Computed values

Rb2ThAg2Se4 (C2/m, monoclinic), Sb replacing Se (SbSe) (4-fold site), 12.5% Sb | MS0 (remark: doubtful) | net spin moment of the cell 0.333 μB | largest spin moment on one atom 0.071 μB
Pd12In3Sn (P4/mmm, tetragonal), Cd replacing In (CdIn) (site 1 of 2), 1 in 6 | DFT (r2SCAN) | density of states within about 0.4 eV of the Fermi level 0.695 states/eV per atom